DFT results

With DFT-HSE06, we obtain for Ca2ScIn3O8 [Cm] a ΔE_mix vs. Cmcm CaSc2O4 and Cmcm CaIn2O4 of 8.179 meV per atom.
With DFT-PBEsol, we obtain for Ca2Sc3InO8 [Cm] a ΔE_mix vs. Cmcm CaSc2O4 and Cmcm CaIn2O4 of 10.14 meV per atom.